## perovskite SrHfO₃ with 2 In substituting for Hf and 1 O vacancy per 8 formula units, cell relaxed to zero stress, most favorable configuration found, in space group Pm, pseudocubic coordinate system with a ≤ b ≤ c
GGA-PBEsol results
remark: not checked against measurements; includes local shifts around the defects
polar displacement parallel to a averaged over hafnium sites: 0.000 Å
average polar displacement of Hf along b: 0.022 Å
mean Hf polar displacement along the c axis: 0.026 Å
polarization P from ionic displacements and formal charges: 3.0 μC/cm2

## perovskite SrHfO₃ with 1 Bi and 1 K for Sr per 8 formula units, cell relaxed to zero stress, most favorable configuration found, in space group Pm, pseudocubic coordinate system with a ≤ b ≤ c
LDA results
remark: not checked against measurements; includes local shifts around the defects
polar displacement parallel to a averaged over hafnium sites: 0.000 Å
average polar displacement of Hf along b: 0.006 Å
mean Hf polar displacement along the c axis: 0.020 Å